formula & space group & functional & bulk modulus [GPa] \\
\hline
monoclinic Au₄Pd₂Ti & C2/m, No. 12 & PET-MAD-S 1.6 (machine-learned potential) & 140 \\